DFT results

With r2SCAN, we obtain for Sr5Ti2O9 (I4/mmm) a volume of 14 Å³ per atom.

With r2SCAN, we obtain for Li4Sb2S7 (C2) a formation energy of -0.8 eV per atom.

Calculations on monoclinic Ni3Fe9O16 (P2) with r2SCAN+U yield a density of 5.26 g/cm³ and an energy above competing phases of 16 meV/atom.

With r2SCAN, we obtain for tetragonal Pd2AgCd (I4/mmm) a volume of 16 Å³ per atom.